Calculated properties

| formula | system | method | remark | result |
|---|---|---|---|---|
| bare NiAl(110) | I atom (bonded to Ti, and to Ni of the surface; one of 2 alike) of intact adsorbed TiI4, coverage 1.08 per nm² | r²SCAN ΔSCF on r²SCAN+rVV10 geometries | its lab check passed, but had no case like this; at best metastable, as a reacted form is lower | core-level I 3d5/2 binding energy (from the Fermi level, calibrated to one measured line) 619.66 eV |
| amorphous InGaZnO4 | O atom (bonded to 1 In and 2 Ga; to 2 In and 2 Ga without the defect; 2.34 Å from the defect) at interstitial H (charge -1; as a hydroxyl; nearest metals Zn at 2.2 Å, Zn at 2.3 Å, Ga at 2.4 Å, In at 2.7 Å and In at 3.0 Å) | HSE06 on r²SCAN geometries | such values missed their lab check; a learned potential made the glass; it may ionize in a larger cell; metals trap two of the electrons, and in HSE06 such forms are almost never as stable as charge +1; includes a lasting rearrangement of the glass; the sign means little, as η is near 1 | quadrupole coupling C_Q of ¹⁷O 4.23 MHz |